When libethenite (copper hydroxyphosphate) is calculated with r2SCAN, the transport spin polarization for the optimal current direction is 0.0 %, the largest altermagnetic band splitting is 0.00 eV, the average AM spin splitting is 0.000 eV and the stabilization energy of the best altermagnetic state over the best non-altermagnetic state is -2.9 meV per magnetic atom.
When Mn2O3(OH) in #4 is calculated with r2SCAN+U, the transport spin polarization for the optimal current direction is 0.0 %, the largest altermagnetic band splitting is 0.00 eV, the average AM spin splitting is 0.000 eV and the stabilization energy of the best altermagnetic state over the best non-altermagnetic state is -47.2 meV per magnetic atom.
We ran r2SCAN+U on FeTiSiO5 in #15 and found that its transport spin polarization for the optimal current direction is 0.0 %, its largest altermagnetic band splitting is 0.00 eV, its average AM spin splitting is 0.000 eV and its stabilization energy of the best altermagnetic state over the best non-altermagnetic state is -2.4 meV per magnetic atom.
When KMnHO in #64 is calculated with r2SCAN+rVV10, the transport spin polarization for the optimal current direction is 0.0 %, the largest altermagnetic band splitting is 0.00 eV, the average AM spin splitting is 0.000 eV and the stabilization energy of the best altermagnetic state over the best non-altermagnetic state is -115.0 meV per magnetic atom.
We ran r2SCAN on PbCu(AsO4)(OH) in #62 and found that its transport spin polarization for the optimal current direction is 0.0 %, its largest altermagnetic band splitting is 0.00 eV, its average AM spin splitting is 0.000 eV and its stabilization energy of the best altermagnetic state over the best non-altermagnetic state is -1.2 meV per magnetic atom.
We ran r2SCAN+U+rVV10 on FeCrBr4 in Fdd2 and found that its transport spin polarization for the optimal current direction is 0.0 %, its largest altermagnetic band splitting is 0.00 eV, its average AM spin splitting is 0.000 eV and its stabilization energy of the best altermagnetic state over the best non-altermagnetic state is -7.0 meV per magnetic atom.
We ran r2SCAN on Rb3MnH5 in I4/mcm and found that its transport spin polarization for the optimal current direction is 0.0 %, its largest altermagnetic band splitting is 0.00 eV and its average AM spin splitting is 0.000 eV.
We ran r2SCAN on Mn2GeO6 in P42/mnm and found that its transport spin polarization for the optimal current direction is 0.0 %, its largest altermagnetic band splitting is 0.00 eV, its average AM spin splitting is 0.000 eV and its stabilization energy of the best altermagnetic state over the best non-altermagnetic state is -7.3 meV per magnetic atom.
When K2OsSbO6 in #74 is calculated with r2SCAN, the transport spin polarization for the optimal current direction is 0.0 %, the largest altermagnetic band splitting is 0.00 eV, the average AM spin splitting is 0.000 eV and the stabilization energy of the best altermagnetic state over the best non-altermagnetic state is -0.8 meV per magnetic atom.
We ran r2SCAN on RbCu2O2F in #109 and found that its transport spin polarization for the optimal current direction is 0.0 %, its largest altermagnetic band splitting is 0.00 eV, its average AM spin splitting is 0.000 eV and its stabilization energy of the best altermagnetic state over the best non-altermagnetic state is -23.7 meV per magnetic atom.
We ran r2SCAN+U on MnFe4F15 in #5 and found that its transport spin polarization for the optimal current direction is 0.0 %, its largest altermagnetic band splitting is 0.00 eV, its average AM spin splitting is 0.000 eV and its stabilization energy of the best altermagnetic state over the best non-altermagnetic state is -8.2 meV per magnetic atom.
We ran r2SCAN on KCuMnF6 in #15 and found that its transport spin polarization for the optimal current direction is 0.0 %, its largest altermagnetic band splitting is 0.00 eV and its average AM spin splitting is 0.000 eV.
We ran r2SCAN+rVV10 on Na2AgHgCl6 in P21/c and found that its transport spin polarization for the optimal current direction is 0.0 %, its largest altermagnetic band splitting is 0.00 eV, its average AM spin splitting is 0.000 eV and its stabilization energy of the best altermagnetic state over the best non-altermagnetic state is -6.5 meV per magnetic atom.
When hexagonal rubidium hexafluoromanganate(IV) is calculated with r2SCAN+U, the transport spin polarization for the optimal current direction is 0.0 %, the largest altermagnetic band splitting is 0.00 eV, the average AM spin splitting is 0.000 eV and the stabilization energy of the best altermagnetic state over the best non-altermagnetic state is -0.3 meV per magnetic atom.
We ran r2SCAN+rVV10 on RbOsTaO6 in #74 and found that its transport spin polarization for the optimal current direction is 0.0 %, its largest altermagnetic band splitting is 0.00 eV, its average AM spin splitting is 0.000 eV and its stabilization energy of the best altermagnetic state over the best non-altermagnetic state is -5.7 meV per magnetic atom.
We ran r2SCAN+U on Mo3O5 in #15 and found that its transport spin polarization for the optimal current direction is 0.0 %, its largest altermagnetic band splitting is 0.00 eV, its average AM spin splitting is 0.000 eV and its stabilization energy of the best altermagnetic state over the best non-altermagnetic state is -42.8 meV per magnetic atom.
We ran r2SCAN+rVV10 on K2OsCOBr5 in Pnma and found that its transport spin polarization for the optimal current direction is 0.0 %, its largest altermagnetic band splitting is 0.00 eV, its average AM spin splitting is 0.000 eV and its stabilization energy of the best altermagnetic state over the best non-altermagnetic state is -3.3 meV per magnetic atom.
We ran r2SCAN on AgCo2SeCl3 in #166 and found that its transport spin polarization for the optimal current direction is 0.0 %, its largest altermagnetic band splitting is 0.00 eV and its average AM spin splitting is 0.000 eV.
When RuO2F in #15 is calculated with r2SCAN, the transport spin polarization for the optimal current direction is 0.0 %, the largest altermagnetic band splitting is 0.00 eV, the average AM spin splitting is 0.000 eV and the stabilization energy of the best altermagnetic state over the best non-altermagnetic state is -1.5 meV per magnetic atom.
When 3R-niobium disulfide in #160 is calculated with r2SCAN+rVV10, the transport spin polarization for the optimal current direction is 0.0 %, the largest altermagnetic band splitting is 0.00 eV and the average AM spin splitting is 0.000 eV.
We ran r2SCAN on stannite-type Cu2FeGeSe4 and found that its transport spin polarization for the optimal current direction is 0.0 %, its largest altermagnetic band splitting is 0.00 eV and its average AM spin splitting is 0.000 eV.
When La2MnCrO6 in #2 is calculated with r2SCAN, the transport spin polarization for the optimal current direction is 0.0 %, the largest altermagnetic band splitting is 0.00 eV, the average AM spin splitting is 0.000 eV and the stabilization energy of the best altermagnetic state over the best non-altermagnetic state is -0.3 meV per magnetic atom.
We ran r2SCAN+rVV10 on BaRu2O6 in F222 and found that its transport spin polarization for the optimal current direction is 0.0 %, its largest altermagnetic band splitting is 0.00 eV, its average AM spin splitting is 0.000 eV and its stabilization energy of the best altermagnetic state over the best non-altermagnetic state is -121.3 meV per magnetic atom.
We ran r2SCAN on tetragonal lithium manganese(III) oxide in #141 and found that its transport spin polarization for the optimal current direction is 0.0 %, its largest altermagnetic band splitting is 0.00 eV, its average AM spin splitting is 0.000 eV and its stabilization energy of the best altermagnetic state over the best non-altermagnetic state is -0.4 meV per magnetic atom.
We ran r2SCAN on zinc chromite (ZnCr2O4) in #227 and found that its transport spin polarization for the optimal current direction is 0.0 %, its largest altermagnetic band splitting is 0.00 eV, its average AM spin splitting is 0.000 eV and its stabilization energy of the best altermagnetic state over the best non-altermagnetic state is -2.8 meV per magnetic atom.
We ran r2SCAN+rVV10 on tolbachite (copper(II) chloride) in #12 and found that its transport spin polarization for the optimal current direction is 0.0 %, its largest altermagnetic band splitting is 0.00 eV and its average AM spin splitting is 0.000 eV.
When Cs2BeMn2Te4 in #72 is calculated with r2SCAN+rVV10, the transport spin polarization for the optimal current direction is 0.0 %, the largest altermagnetic band splitting is 0.00 eV, the average AM spin splitting is 0.000 eV and the stabilization energy of the best altermagnetic state over the best non-altermagnetic state is -152.5 meV per magnetic atom.
When Mn2O(PO4) in #15 is calculated with r2SCAN+rVV10, the transport spin polarization for the optimal current direction is 0.0 %, the largest altermagnetic band splitting is 0.00 eV, the average AM spin splitting is 0.000 eV and the stabilization energy of the best altermagnetic state over the best non-altermagnetic state is -0.7 meV per magnetic atom.
We ran r2SCAN on CuZnGeO4 in #49 and found that its transport spin polarization for the optimal current direction is 0.0 %, its largest altermagnetic band splitting is 0.00 eV, its average AM spin splitting is 0.000 eV and its stabilization energy of the best altermagnetic state over the best non-altermagnetic state is -0.6 meV per magnetic atom.
When LiCrSe2 in #186 is calculated with r2SCAN, the transport spin polarization for the optimal current direction is 0.0 %, the largest altermagnetic band splitting is 0.00 eV, the average AM spin splitting is 0.000 eV and the stabilization energy of the best altermagnetic state over the best non-altermagnetic state is -1.5 meV per magnetic atom.
When CaCoOS in #186 is calculated with r2SCAN, the transport spin polarization for the optimal current direction is 0.0 %, the largest altermagnetic band splitting is 0.00 eV, the average AM spin splitting is 0.000 eV and the stabilization energy of the best altermagnetic state over the best non-altermagnetic state is -28.4 meV per magnetic atom.
We ran r2SCAN on FeGa3 in P42/mnm and found that its transport spin polarization for the optimal current direction is 0.0 %, its largest altermagnetic band splitting is 0.00 eV and its average AM spin splitting is 0.000 eV.